First-principles data

RhCuS2 in #166 | r²SCAN | mean atomic volume: 18.2 Å3/atom
ZnCu2SiS2Se2 in #42, biaxial ε∥ = -1%, (001) plane | BLYP | elastic strain energy: 1.193 meV/atom | average in-plane normal stress (+ tensile, − compressive): -0.843 GPa
MoRuTi2N4 in #187, in the Ti2NbMoN4 lattice | optB88-vdW | density of states within about 0.2 eV of the Fermi energy: 0.587 states/eV per atom
Si2Te in Cmcm | r2SCAN+rVV10 (remark: without LO-TO splitting) | highest Γ-point phonon frequency: 496 cm-1
tetragonal TiPbO3 in #99, ε_[100] = +2%, uniaxial | PBEsol (remark: doubtful: two programs disagree under PBEsol) | basal-plane (⊥ c) lattice thermal conductivity at room temperature: 4.582 W/mK [experiment: unstrained TiPbO3 (P4mm): thermal conductivity 2 W/(m K) (single crystal)]
La3As2S in P-3m1 | HSE06 | elastic stiffness c33: 112.0 GPa | elastic stiffness c44: 59.61 GPa | polycrystalline Poisson's ratio ν (Hill average): 0.247 | longitudinal sound velocity vl (polycrystalline): 4.759 km s⁻¹ | transverse acoustic velocity vT in polycrystalline form: 2.758 km s⁻¹ | elastic-constant Debye temperature TD: 299.9 K
Mo3SSe4Te in #8, biaxial ε∥ = -3.6%, (100) plane | LDA | calculated E_gap: 0.69 eV
Ga2AlNAs2 in I-4m2 | r²SCAN | cell parameter a: 3.748 angstrom | lattice parameter c: 15.75 angstrom | calculated density: 4.956 g/cm^3 | mean distance to the closest neighbouring atom: 2.249 angstrom | minimum first-shell coordination distance d_min of N: 2.104 angstrom | largest N–ligand distance in the first coordination shell: 2.104 angstrom